{"formula": "Pt5AlP", "sg": "P4/mmm, #123", "xc": "r2SCAN", "elastic constant (C11) [GPa]": 326, "elastic constant (C12) [GPa]": 232, "elastic constant (C13) [GPa]": 169, "elastic constant (C33) [GPa]": 377, "elastic constant (C44) [GPa]": 71.1, "elastic constant (C66) [GPa]": 143}
{"formula": "B2 ZrCo", "xc": "r2SCAN", "nearest neighbours (Zr–Co) [Å]": 2.78}
{"formula": "PtCuZn2", "sg": "I4/mmm, #139", "xc": "r2SCAN", "field gradient Vzz (Cu) [×10²¹ V/m²]": 3.63, "field gradient's asymmetry (Cu)": 0.00, "quadrupole coupling size (Cu) [MHz]": 19.3, "highest NQR line (Cu) [MHz]": 9.66, "field gradient Vzz (Zn) [×10²¹ V/m²]": -2.46, "field gradient's asymmetry (Zn)": 0.00}
{"formula": "BaZnF4", "sg": "Pnma, #62", "xc": "r2SCAN", "energy above hull [meV/atom]": 8, "cohesive energy [eV/atom]": 4.57, "density [g/cm³]": 5.23}